First-principles data

Calculations on GeSi2O6 in C2, No. 5 (uniaxial [100] strain of +1%) with DFT (PBE) yield a longest distance from Ge to its first shell of neighbours of 1.756 Å and a mean transverse strain of -0.182 %. Calculations on YSbO4 in I4_1/amd, No. 141 with DFT (PBEsol) yield a bulk modulus of 131 GPa. Calculations on TiMoSi2 in Pmmm with DFT (PBE) yield a lowest optical phonon at the zone centre (negative if imaginary) of -106.4 cm⁻¹. With HSE03, we obtain for GeHf5N8 in Pm, No. 6 a theoretical smallest direct gap of 2.188 eV.